{"formula": "SnIr7", "sg": "Fm-3m", "xc": "PET-MAD-S 1.6 (machine-learned potential)", "cell volume per atom [Å³ per atom]": 15}
{"formula": "Ni5Co2Fe5", "sg": "C2/m", "xc": "PET-OMat-S (machine-learned potential)", "cell volume per atom [Å³ per atom]": 11}
{"formula": "In3PtPd2Ti3", "sg": "P-62m", "xc": "HISS", "remark": "doubtful", "cell volume per atom [Å³ per atom]": 18}
{"formula": "CrCu2ZnN", "sg": "P4/mmm", "xc": "AM05", "cell volume per atom [Å³ per atom]": 11}
{"formula": "Ga6InP7", "sg": "I-4m2", "xc": "DFT-r2SCAN", "cell volume per atom [Å³ per atom]": 21}
{"formula": "BiIn2LaSe4", "sg": "P2/m", "case": "+2.4% equibiaxial strain in (010)", "xc": "LAK", "cell volume per atom [Å³ per atom]": 34}
{"formula": "Pt2TiSe3Te3", "sg": "P31m", "xc": "rev-vdW-DF2", "cell volume per atom [Å³ per atom]": 24}
{"formula": "Sc3In3Sb2S4", "sg": "P-1", "xc": "PET-OMat-S (machine-learned potential)", "cell volume per atom [Å³ per atom]": 25}
{"formula": "Ge2S2SeTe", "sg": "Pm", "case": "+1.5% equibiaxial strain in (100)", "xc": "r2SCAN+D3(BJ)", "cell volume per atom [Å³ per atom]": 23}
{"formula": "TiSn", "sg": "I4/mmm", "xc": "PET-MAD-S 1.6 (machine-learned potential)", "cell volume per atom [Å³ per atom]": 22}
{"formula": "AlTlPAs", "sg": "I41md", "xc": "DFT-r2SCAN", "cell volume per atom [Å³ per atom]": 21}
{"formula": "PtPd5Y2Si", "sg": "Cm", "xc": "DFT-r2SCAN", "cell volume per atom [Å³ per atom]": 18}
{"formula": "In3Rh2Ru", "sg": "I4/mmm", "case": "+0.75% equibiaxial strain in (001)", "xc": "DFT-PBEsol", "cell volume per atom [Å³ per atom]": 16}
{"formula": "Mo2Ni2Si3Ge", "sg": "P4mm", "xc": "DFT-PBEsol", "cell volume per atom [Å³ per atom]": 13}
{"formula": "Pd2Ru3Ta3", "sg": "Pmmm", "xc": "DFT-PBEsol", "cell volume per atom [Å³ per atom]": 15}
{"formula": "Ni2BaSb2", "sg": "I4/mmm", "xc": "DFT-r2SCAN", "cell volume per atom [Å³ per atom]": 23}